First-principles data

crystal; system; theory; remark; result
amorphous Ga-Zn-O with Ga:Zn = 5:1; "O atom (neighbours Ga at 1.84 Å (which has 4 O), Ga at 1.90 Å (5 O), Ga at 1.94 Å (4 O); 1.95 Å from the defect) at an O vacancy with one H 4.0 Å away (charge +1; as H on metal; the missing O was bonded to 3 Ga; the metals nearest to the vacant site are Ga at 1.7 Å, Ga at 2.1 Å, Ga at 2.4 Å, Ga at 3.0 Å and Ga at 3.4 Å)"; HSE06 ΔSCF on r²SCAN geometries; "not checked against measurements; a learned potential made the glass; includes a lasting rearrangement of the glass; without the cell's charged background, about 0.2 eV higher per unit of positive charge"; core-level O 1s binding-energy shift (relative to its element's mean in the defect-free film) 0.29 eV
amorphous In2O3; O atom (neighbours In at 2.05 Å (which has 5 O), In at 2.07 Å (5 O), In at 2.09 Å (6 O)), defect-free, quenched sample 6; HSE06 ΔSCF on r²SCAN geometries; "not checked against measurements; a learned potential made the glass"; core-level O 1s binding-energy shift (relative to its element's mean in the defect-free film) -0.42 eV
amorphous In-Zn oxide (In:Zn = 1:1); "O atom (of a hydroxyl; neighbours Zn at 1.98 Å (which has 4 O), In at 2.15 Å (5 O), Zn at 2.20 Å (4 O); H at 1.004 Å; 1.0 Å from the defect) at interstitial H (charge +1; as a hydroxyl; nearest metals Zn at 2.5 Å, Zn at 2.5 Å, In at 2.6 Å, Zn at 2.9 Å and Zn at 2.9 Å)"; r²SCAN ΔSCF; "a learned potential made the glass; without the cell's charged background, about 0.2 eV higher per unit of positive charge"; core-level O 1s binding-energy shift (relative to its element's mean in the defect-free film) 1.91 eV
amorphous Ga-Zn-O with Ga:Zn = 2:1; "O atom (neighbours Ga at 1.83 Å (which has 5 O), Ga at 1.92 Å (4 O), Zn at 1.99 Å (5 O); 2.48 Å from the defect) at interstitial H (charge -1; as H on metal; nearest metals Ga at 1.7 Å, Ga at 1.8 Å, Zn at 2.7 Å, Zn at 3.0 Å and Ga at 3.1 Å)"; r²SCAN ΔSCF; "not checked against measurements; a learned potential made the glass; usually not the lowest form at this charge; without the cell's charged background, about 0.2 eV higher per unit of positive charge"; core-level O 1s binding-energy shift (relative to its element's mean in the defect-free film) -0.81 eV
bilayer of a-Al2O3 on top of a-InGaZnO4; "O atom (bonded to 3 Al at 1.79 to 1.94 Å; 2.8 Å from the defect's centre; 4.5 Å into the amorphous Al2O3 from the interface) at an O vacancy with added N (charge -1; 2.6 Å into the amorphous Al2O3 from the interface) in a stack"; PBEsol ΔSCF on HSE06 geometries; "atoms' shifts narrowly missed their lab check; one small model of the interface; includes a wider rearrangement of the stack"; "core-level O 1s binding-energy shift (relative to the mean line inside the amorphous Al2O3 without the defect) -0.16 eV; initial-state part of the O 1s shift (relative to the mean line inside the amorphous Al2O3 without the defect) 0.01 eV; final-state (screening) part of the O 1s shift (relative to the mean line inside the amorphous Al2O3 without the defect) -0.17 eV"
SiO2 on InGaZnO4 (both amorphous, model 2); "O atom (bonded to 1 H at 0.97 Å, 1 Si at 1.69 Å and 1 In at 2.25 Å; bonded to the added H; 0.8 Å into the amorphous SiO2 from the interface) at N on O's site with added H (charge +5; spin moment 1 μB; 0.9 Å into the amorphous InGaZnO4 from the interface) in a stack"; r²SCAN ΔSCF on HSE06 geometries; "atoms' shifts narrowly missed their lab check; one small model of the interface; the mean of any spin-split line; includes a wider rearrangement of the stack; an unsure alignment; atoms move off their sites"; core-level O 1s binding-energy shift (relative to the same atom without the defect) 3.31 eV
monoclinic HfO2(001) on amorphous SiO2; "O atom (bonded to 4 Hf at 2.08 to 2.22 Å; 2.6 Å from the defect's centre; 2.4 Å into the monoclinic HfO2 from the interface) at an O vacancy (charge -2; 3.4 Å into the monoclinic HfO2 from the interface) in a stack"; HSE06 ΔSCF; "atoms' shifts narrowly missed their lab check; one small model of the interface"; core-level O 1s binding-energy shift (relative to the same atom without the defect) -0.57 eV
amorphous In-Ga-Zn oxide (In:Ga:Zn = 1:1:4); "O atom (neighbours Ga at 1.84 Å (which has 4 O), Zn at 2.00 Å (4 O), Zn at 2.05 Å (4 O), In at 2.37 Å (4 O); 2.57 Å from the defect) at an O vacancy with one H 3.0 Å away (charge -1; as H on metal; the missing O was bonded to 1 In and 2 Zn; the metals nearest to the vacant site are In at 1.5 Å, Zn at 1.7 Å, Zn at 2.6 Å, Ga at 3.1 Å and Zn at 3.1 Å)"; HSE06 ΔSCF on r²SCAN geometries; "not checked against measurements; a learned potential made the glass; metals trap two of the electrons, and in HSE06 such forms are almost never as stable as charge +1; without the cell's charged background, about 0.2 eV higher per unit of positive charge"; core-level O 1s binding-energy shift (relative to its element's mean in the defect-free film) 0.18 eV
monoclinic HfO2; Hf-site Lu next to an interstitial Li atom, charge 0, atom: O with 1 Li at 1.81 Å, 2 Hf at 2.05 to 2.12 Å and 1 Lu at 2.21 Å, 1.8 Å from the defect; r²SCAN ΔSCF; such values missed their lab check; "core-level O 1s binding-energy shift (relative to the same site in the perfect crystal) -0.04 eV; core-level O 1s binding-energy shift (relative to the mean over O's sites in the perfect crystal) -0.29 eV; initial-state part of the O 1s shift (relative to the same site in the perfect crystal) -0.17 eV; final-state (screening) part of the O 1s shift (relative to the same site in the perfect crystal) 0.13 eV"
α-cristobalite SiO2(101) with 4.9 single silanols per nm²; "O atom (in Cl2HO3Si; bonded to H and O; accepting an H bond from O, donating an H bond to O) of the adsorbed product of the step O-SiHCl2* + O3 → O-SiCl2(OOOH)* (earlier: SiHCl3 binds at O-H and loses Cl as HCl), coverage 0.61 per nm²"; HSE06 ΔSCF on r²SCAN+rVV10 geometries; "not checked against measurements; the product may have lower forms; less sure, as electrons probably drifted into a level that the hole pulls down"; core-level O 1s binding-energy shift (relative to O bonded to O in gaseous O3) -1.93 eV
amorphous In-Ga-Zn-O (In:Ga:Zn = 1:4:1); O atom (neighbours Ga at 1.84 Å (which has 4 O), Ga at 1.87 Å (4 O), Zn at 2.00 Å (4 O), In at 2.34 Å (5 O)), melt-quench model no. 5, without defects; HSE06 ΔSCF on r²SCAN geometries; "not checked against measurements; a learned potential made the glass"; core-level O 1s binding-energy shift (relative to its element's mean in the defect-free film) 0.98 eV
amorphous-phase Ga2O3; "O atom (neighbours Ga at 1.78 Å (which has 4 O), Ga at 1.82 Å (4 O); 2.41 Å from the defect) at interstitial H (charge -1; as H on metal; nearest metals Ga at 1.6 Å, Ga at 1.8 Å, Ga at 2.8 Å, Ga at 2.9 Å and Ga at 3.0 Å)"; HSE06 ΔSCF on r²SCAN geometries; "not checked against measurements; a learned potential made the glass; usually not the lowest form at this charge; without the cell's charged background, about 0.2 eV higher per unit of positive charge"; core-level O 1s binding-energy shift (relative to its element's mean in the defect-free film) -1.11 eV
amorphous In-Ga-Zn-O (In:Ga:Zn = 1:3:2); hydroxyl's O at interstitial H (charge +1); r²SCAN ΔSCF; "a learned potential made the glass; without the cell's charged background, about 0.2 eV higher per unit of positive charge; some sites include a lasting rearrangement of the glass"; "core-level O 1s binding-energy shift (relative to its element's mean in the defect-free film, mean over the 6 sites where it's bonded to 1 In and 1 Ga) 1.38 eV; core-level O 1s binding-energy shift (relative to its element's mean in the defect-free film, mean over the 4 sites where it's bonded to 1 In, 1 Ga and 1 Zn) 1.60 eV; core-level O 1s binding-energy shift (relative to its element's mean in the defect-free film, mean over the 3 sites where it's bonded to 1 In and 1 Zn) 0.85 eV; core-level O 1s binding-energy shift (relative to its element's mean in the defect-free film, mean over the 5 sites where it's bonded to 1 In and 2 Zn) 1.38 eV"
monoclinic ZrO2; Zr-site Y next to Zr-site Y, charge 0, atom: O with 1 O at 1.49 Å, 2 Zr at 2.24 to 2.26 Å and 1 Y at 2.34 Å, 2.3 Å from the defect; PBEsol ΔSCF on r²SCAN geometries; "such values missed their lab check; less sure, as charge may have moved towards the hole"; "core-level O 1s binding-energy shift (relative to the same site in the perfect crystal) 2.68 eV; core-level O 1s binding-energy shift (relative to the mean over O's sites in the perfect crystal) 2.45 eV"
amorphous In-Ga-Zn-O (In:Ga:Zn = 5:1:3); "O atom (of a hydroxyl; neighbours In at 2.19 Å (which has 6 O), In at 2.32 Å (5 O), In at 2.41 Å (6 O); H at 0.985 Å; 0.98 Å from the defect) at two interstitial H from a split H2 (charge 0; as one H on metal and a hydroxyl; the metals nearest to either H are Zn at 1.7 Å, Zn at 2.0 Å, In at 2.5 Å, In at 2.6 Å and In at 2.6 Å)"; LAK ΔSCF on r²SCAN geometries; a learned potential made the glass; core-level O 1s binding-energy shift (relative to its element's mean in the defect-free film) 1.55 eV
amorphous In-Ga-Zn-O (In:Ga:Zn = 1:2:1); "O atom (of a hydroxyl; neighbours Ga at 2.03 Å (which has 5 O), Zn at 2.04 Å (4 O), In at 2.16 Å (6 O); H at 0.994 Å; 0.99 Å from the defect) at interstitial H (charge +1; as a hydroxyl; nearest metals Zn at 2.4 Å, Ga at 2.5 Å, In at 2.7 Å, Zn at 2.8 Å and Zn at 2.9 Å)"; LAK ΔSCF on r²SCAN geometries; "a learned potential made the glass; without the cell's charged background, about 0.2 eV higher per unit of positive charge"; core-level O 1s binding-energy shift (relative to its element's mean in the defect-free film) 1.85 eV
Mo(110)-(2×1) with 0.5 ML of O in threefold hollow sites; "O atom (in C12H10Co2O6; bonded to C; one of 5 alike) of reacted dicobalt hexacarbonyl tert-butylacetylene (rearranged), coverage 0.55 × 10¹⁴ cm⁻²"; PBEsol ΔSCF on r²SCAN+rVV10 geometries; "not checked against measurements; other products may be lower"; core-level O 1s binding-energy shift (relative to O bonded to C in gaseous CCTBA, after adding the adsorbate-free surface's work function) -1.92 eV
HfO2/Si(001) stack; "O atom (bonded to 3 Hf at 2.05 to 2.28 Å; 4.0 Å from the defect's centre; 2.8 Å into the amorphous HfO2 from the interface) at an O vacancy with added 2 H (charge 0; at the interface) in a stack"; PBEsol ΔSCF on HSE06 geometries; "atoms' shifts narrowly missed their lab check; one small model of the interface"; "core-level O 1s binding-energy shift (relative to the same atom without the defect) -0.01 eV; initial-state part of the O 1s shift (relative to the same atom without the defect) 0.02 eV; final-state (screening) part of the O 1s shift (relative to the same atom without the defect) -0.03 eV"
bilayer of a-ZrO2 on top of a-SiO2; "O atom (bonded to 3 Zr at 1.96 to 2.18 Å; 3.3 Å from the defect's centre; 1.6 Å into the amorphous ZrO2 from the interface) at an O vacancy (charge +2; 2.8 Å into the amorphous ZrO2 from the interface) in a stack"; HSE06 ΔSCF; "atoms' shifts narrowly missed their lab check; one small model of the interface; includes a wider rearrangement of the stack; atoms move off their sites"; core-level O 1s binding-energy shift (relative to the mean line inside the amorphous ZrO2 without the defect) 0.58 eV
amorphous In-Ga-Zn-O (In:Ga:Zn = 1:3:6); "O atom (neighbours Zn at 1.93 Å (which has 4 O), Zn at 1.95 Å (4 O), Zn at 1.98 Å (3 O), Zn at 2.17 Å (5 O); 3.12 Å from the defect) at interstitial H (charge -1; as H on metal; nearest metals Zn at 1.6 Å, In at 2.2 Å, Zn at 2.6 Å, Ga at 2.7 Å and Ga at 3.1 Å)"; LAK ΔSCF on r²SCAN geometries; "not checked against measurements; a learned potential made the glass; usually not the lowest form at this charge; includes a lasting rearrangement of the glass; without the cell's charged background, about 0.2 eV higher per unit of positive charge"; core-level O 1s binding-energy shift (relative to its element's mean in the defect-free film) -0.16 eV
bare In0.5Ga0.5As (110) substrate; O atom (bonded to H and C) of intact adsorbed HCOOH, coverage 0.69 × 10¹⁴ cm⁻²; HSE06 ΔSCF on r²SCAN+rVV10 geometries; "not checked against measurements; the alloy is an ordered stand-in; less sure, as electrons probably drifted into a level that the hole pulls down"; core-level O 1s binding-energy shift (relative to O bonded to H and C in gaseous HCOOH) -1.72 eV
bilayer of a-ZrO2 on top of a-Al2O3; "O atom (bonded to 3 Zr at 2.00 to 2.58 Å; 2.4 Å from the defect's centre; 5.4 Å into the amorphous ZrO2 from the other interface) at interstitial H (charge -1; 5.2 Å into the amorphous ZrO2 from the interface) in a stack"; PBEsol ΔSCF on HSE06 geometries; "atoms' shifts narrowly missed their lab check; one small model of the interface; includes a wider rearrangement of the stack"; "core-level O 1s binding-energy shift (relative to the same atom without the defect) -0.15 eV; initial-state part of the O 1s shift (relative to the same atom without the defect) -0.14 eV; final-state (screening) part of the O 1s shift (relative to the same atom without the defect) -0.01 eV"
OH-terminated amorphous Al2O3 (7.2 OH nm⁻²); "O atom (bonded to C, and to Al of the surface; accepting an H bond from O) of intact adsorbed 2,2,6,6-tetramethyl-3,5-heptanedione (enol), coverage 0.45 × 10¹⁴ cm⁻²"; HSE06 ΔSCF on r²SCAN+rVV10 geometries; "not checked against measurements; one small patch, and a learned potential made the glass; the surface is metastable, as it has a lower form"; core-level O 1s binding-energy shift (relative to O bonded to C in gaseous Hthd) 0.61 eV
HfO2/SiO2 (IL)/Si(001); "O atom (bonded to 4 Hf at 2.09 to 2.51 Å; 4.2 Å from the defect's centre; 3.6 Å into the amorphous HfO2 from the SiO2/HfO2 interface nearest the channel's upper face) at an O vacancy (charge +2; 4.5 Å into the amorphous HfO2 from the SiO2/HfO2 interface nearest the channel's upper face) in a stack"; r²SCAN ΔSCF on HSE06 geometries; "atoms' shifts narrowly missed their lab check; one small model of the interface; includes a wider rearrangement of the stack; a final state kept from drawing electrons into an empty level; without the defect, a final state kept from drawing electrons into an empty level"; core-level O 1s binding-energy shift (relative to the same atom without the defect) 0.71 eV